LAK on r²SCAN geometries run on amorphous InGaZnO4 of low density (5.53 g/cm³), O atom (bonded to 2 In and 2 Zn; 2.64 Å from the defect) at an O vacancy (charge +2; the missing O was bonded to 3 In and 1 Ga; nearest metals Ga at 2.1 Å, In at 2.4 Å, In at 2.4 Å, In at 2.6 Å and In at 3.1 Å) (remark: such values missed their lab check; a learned potential made the glass; the sign means little, as η is near 1) finished: NQCC C_Q for ¹⁷O = 1.86 MHz